First-principles data

- KYbO2 [P63/mmc]: r²SCAN magnitude of the spin contribution to the ytterbium magnetic moment in the presence of SOC 0.84 μ_B, total spin moment M_spin with spin–orbit coupling (SOC) 0.92 μB per formula unit
- Ca4PuZr3N8 [No. 166]: r²SCAN magnitude of the spin contribution to the plutonium magnetic moment in the presence of SOC 3.36 μ_B, total spin moment M_spin with spin–orbit coupling (SOC) 3.83 μB per formula unit
- Ta5Mo4Ni [P4/mmm]: r²SCAN magnitude of the spin contribution to the nickel magnetic moment in the presence of SOC 0.50 μ_B
- Ni2Pt9Ag [P4/mmm]: r²SCAN magnitude of the spin contribution to the nickel magnetic moment in the presence of SOC 1.04 μ_B
- PbGa2UCl8 [No. 10]: r²SCAN+rVV10 magnitude of the spin contribution to the uranium magnetic moment in the presence of SOC 1.76 μ_B, total spin moment M_spin with spin–orbit coupling (SOC) 1.90 μB per formula unit
- K2CoI5 [No. 107]: r²SCAN+U+rVV10 magnitude of the spin contribution to the cobalt magnetic moment in the presence of SOC 2.42 μ_B, total spin moment M_spin with spin–orbit coupling (SOC) 2.07 μB per formula unit
- Cs3Tl2NpSe6 [No. 12]: r²SCAN+rVV10 magnitude of the spin contribution to the neptunium magnetic moment in the presence of SOC 2.91 μ_B, total spin moment M_spin with spin–orbit coupling (SOC) 3.20 μB per formula unit
- V2FePt9 [No. 123]: r²SCAN magnitude of the spin contribution to the vanadium magnetic moment in the presence of SOC 1.50 μ_B, magnitude of the spin contribution to the iron magnetic moment in the presence of SOC 3.60 μ_B
- SrCrU2N5 [No. 71]: r²SCAN magnitude of the spin contribution to the chromium magnetic moment in the presence of SOC 1.86 μ_B, magnitude of the spin contribution to the uranium magnetic moment in the presence of SOC 0.66 μ_B
- Hg2Ru2O7 pyrochlore: r²SCAN magnitude of the spin contribution to the ruthenium magnetic moment in the presence of SOC 1.29 μ_B
- YMnTeO6 [No. 15]: r²SCAN+U magnitude of the spin contribution to the manganese magnetic moment in the presence of SOC 3.36 μ_B
- Sc5Ga2Sb [No. 140]: r²SCAN magnitude of the spin contribution to the scandium magnetic moment in the presence of SOC 0.24 μ_B, total spin moment M_spin with spin–orbit coupling (SOC) 2.04 μB per formula unit
- Am3N2 [No. 164]: r²SCAN+rVV10 magnitude of the spin contribution to the americium magnetic moment in the presence of SOC 5.63 μ_B, magnitude of the spin contribution to the nitrogen magnetic moment in the presence of SOC 0.23 μ_B, total spin moment M_spin with spin–orbit coupling (SOC) 20.16 μB per formula unit
- Cs2PbFeCl6 [Immm]: r²SCAN+U+rVV10 magnitude of the spin contribution to the iron magnetic moment in the presence of SOC 3.59 μ_B
- RaMn2As2 [No. 139]: r²SCAN+rVV10 magnitude of the spin contribution to the manganese magnetic moment in the presence of SOC 3.94 μ_B
- K2PaU2Se6 [No. 12]: r²SCAN+rVV10 magnitude of the spin contribution to the protactinium magnetic moment in the presence of SOC 1.01 μ_B, magnitude of the spin contribution to the uranium magnetic moment in the presence of SOC 2.45 μ_B, total spin moment M_spin with spin–orbit coupling (SOC) 6.72 μB per formula unit